formula & symmetry & system & method & volume per atom [Å3/atom] \\
\hline
SnNi₂Sc₂Te & R3m, no. 160 & at p = 6 GPa & GGA-PBEsol & 17.6 \\